DFT results

Zr5C4N (C2/m) was studied in HISS, where its density of states within about 0.4 eV of the Fermi level equals 0.120 states/eV per atom.
Experiment gives BaO (Fm-3m) an ionisation energy of 5 eV (photoemission threshold). Within r²SCAN, a (10-10) slab of BaO (barium oxide) (P6$_3$/mmc) (7.8 Å film) is found to have an ionization energy of 2.9 eV.